crystal & case & method & remark & ΔG of reaction (25 °C) [kJ mol⁻¹] & electronic energy of reaction [kJ mol⁻¹] \\
\hline
the aqueous reaction HCl + Y(OH)2(OYF2(H2O))(H2O) → YF2Cl(H2O) + Y(OH)3(H2O) & undissociated molecules at 1 mol/L in pure water, no explicit solvent & ωB97M-V/SMD//B3LYP-D4 & checked against only a few measurements & -36.9 & -23.7 \\